DFT results

compound & case & method & remark & result \\
\hline
V_O + H near the interface of a-Al$_2$O$_3$ on a-InGaZnO$_4$ & 1.2 Å from interface 1 on the amorphous Al$_2$O$_3$ side & TASK & one site in one model; a metastable level in HSE06; the passivant doesn't stay bonded at the defect; includes a wider rearrangement of the stack; the same calculation in HSE06 missed its lab check & trap energy E$_T$ − E$_V$ for the +2/+1 transition, with respect to the a-InGaZnO$_4$ valence band 1.18 eV \\
an O vacancy with added NH near the interface of amorphous SiO2 on amorphous InGaZnO4 & 0.8 Å into the amorphous InGaZnO4 from interface 1 & r2SCAN meta-GGA & one site in one model; a metastable level in HSE06; the same calculation in HSE06 missed its lab check & trap energy E$_T$ − E$_V$ for the +1/0 transition, with respect to the a-InGaZnO$_4$ valence band 0.12 eV \\
an O vacancy near the interface of amorphous HfO2 on amorphous InGaZnO4 & 6.3 Å into the amorphous InGaZnO4 from interface 1 & r2SCAN meta-GGA & one site in one model; one charge is only metastable; the glass itself may hold the carrier; a nearby site is lower; a lower state of another sort isn't counted; includes a wider rearrangement of the stack; a lower structure may be missing; the same calculation in HSE06 missed its lab check & trap energy E$_T$ − E$_V$ for the +2/0 transition, with respect to the a-InGaZnO$_4$ valence band 1.52 eV \\